* La<sub>6</sub>Ni<sub>6</sub>P<sub>16</sub>S (space group No. 8): Meep, on r2SCAN WGP ER (λ = 248 nm) 35.1 dB, transmission of the wire grid at 248 nm 44 %
* NaCdSb (space group No. 61), (010) face: r2SCAN surface formation energy 0.43 J m⁻²
* rhodonite (MnSiO3) (space group P-1): r2SCAN+U density 3.74 g/cm3, E<sub>compound</sub> − E<sub>competing</sub> phases -4 meV per atom; vs experiment: density = 3.72 g/cm³ (rhodonite, triclinic)
* Cs<sub>3</sub>CuO<sub>2</sub> (space group No. 92): r2SCAN+U density 5.00 g/cm3
* CaAu<sub>2</sub>Si<sub>2</sub> (space group No. 139): r2SCAN, for the best-conducting or the mean polarisation (remark: above a zero of ε1 at 2.22 eV that is too damped to count) lowest plasmon energy for the most conductive or the average polarisation 14.40 eV
* Ni<sub>2</sub>PtO<sub>4</sub> (space group No. 65): r2SCAN+U magnetic moment per atom 0.00 μB per atom
* MoS<sub>2</sub> (space group No. 194), start: r²SCAN: GW (G0W0@r2SCAN) calculated VBM–CBM gap 1.16 eV
* CsRbSnSiTe4 (space group P21/c), temperature: 300: r2SCAN+rVV10 r2SCAN BTE lattice thermal conductivity along c at 300 K 0.19 W/(m·K)
* AgHg2GaTe4 (space group Pmn21): r2SCAN+rVV10 LTC in the direction of easiest heat flow at 300 K from the phonon Boltzmann equation at the r2SCAN level 0.51 W/(m·K)
* Co3Ge4Si3 (space group Im-3m): PBEsol with spin-orbit coupling signed inversion gap at the PBEsol level (positive if normal, negative if inverted) -0.26 eV
* Sr<sub>3</sub>CaB<sub>8</sub>O<sub>16</sub> (space group No. 3): HSE06 calculated VBM–CBM gap 6.91 eV
* TaNbN2 (space group P-6m2): r2SCAN density 11.66 g/cm3, E<sub>compound</sub> − E<sub>competing</sub> phases 23 meV per atom, atomisation energy per atom 7.32 eV/atom, density of states at the Fermi energy 0.11 per eV per atom